Computed values

Calculations on Rb3Na2GaF9 (space group P-3m1) with r2SCAN meta-GGA yield a μ_0M_s of 0.051 T and a DOS spin polarization at EF of -100 %.

Calculations on Tl4CePu3S8 (space group #166) with r²SCAN+rVV10 yield a μ_0M_s of 0.43 T.

With r2SCAN meta-GGA, we obtain for CoNi6Zn3 (space group #11) a μ_0M_s of 0.42 T and a DOS spin polarization at EF of -49 %.

With r²SCAN+U, we obtain for RbYPuBr6 (space group P-31c) a μ_0M_s of 0.19 T.

With r2SCAN meta-GGA, we obtain for BaSr12Ca3 (space group P4/mmm) a μ_0M_s of 0.036 T and a DOS spin polarization at EF of -22 %.

With r²SCAN+U+rVV10, we obtain for KHgNiCl6 (space group #5) a μ_0M_s of 0.048 T.

With r2SCAN meta-GGA, we obtain for Y2CoIrAl (space group Imm2) a μ_0M_s of 0.12 T and a DOS spin polarization at EF of 13 %.

Calculations on C20H28CoNa2O26 (space group P-1) with r²SCAN+U+rVV10 yield a μ_0M_s of 0.049 T.

Calculations on Ce4RuPt3 (space group Pmm2) with r2SCAN meta-GGA yield a μ_0M_s of 0.19 T and a DOS spin polarization at EF of 57 %.

With r²SCAN+U, we obtain for AgNi2F6 (space group #2) a μ_0M_s of 0.38 T.

With r2SCAN meta-GGA, we obtain for FeIr2Pd (space group #166) a μ_0M_s of 0.65 T and a DOS spin polarization at EF of 20 %.

Calculations on Sr2PbMnO6 (space group #14) with r²SCAN+U yield a μ_0M_s of 0.27 T.

Calculations on SrCo12B6 (space group #166) with r2SCAN meta-GGA yield a μ_0M_s of 0.63 T and a DOS spin polarization at EF of -13 %.

Calculations on Ag4Ni2F9 (space group #15) with r²SCAN+U yield a μ_0M_s of 0.17 T and a DOS spin polarization at EF of 100 %.

With r²SCAN+U+rVV10, we obtain for LiMnBr4 (space group P2/m) a μ_0M_s of 0.31 T and a DOS spin polarization at EF of 100 %.

With r²SCAN+rVV10, we obtain for Tl2PuO2Cl4 (space group #12) a μ_0M_s of 0.11 T.

With r2SCAN meta-GGA, we obtain for La2Co2P2N (space group #12) a μ_0M_s of 0.26 T and a DOS spin polarization at EF of -8 %.

Calculations on Ti3Fe20B6 (space group #225) with r2SCAN meta-GGA yield a μ_0M_s of 1.64 T and a DOS spin polarization at EF of -41 %.

Calculations on Cs4Pu3O10 (space group #38) with r2SCAN meta-GGA yield a μ_0M_s of 0.30 T.

With r²SCAN+U, we obtain for V5O12 (space group #5) a μ_0M_s of 0.060 T.

Calculations on BaCu4O4 (space group #125) with r²SCAN+U yield a μ_0M_s of 0.18 T and a DOS spin polarization at EF of -100 %.

Calculations on Tl2Cu2MnS4 (space group #12) with r2SCAN meta-GGA yield a μ_0M_s of 0.23 T and a DOS spin polarization at EF of 45 %.

With r2SCAN meta-GGA, we obtain for Hf3Fe8Zn (space group #160) a μ_0M_s of 1.07 T and a DOS spin polarization at EF of -38 %.

Calculations on ThU3S4 (space group #65) with r2SCAN meta-GGA yield a μ_0M_s of 0.18 T and a DOS spin polarization at EF of 6 %.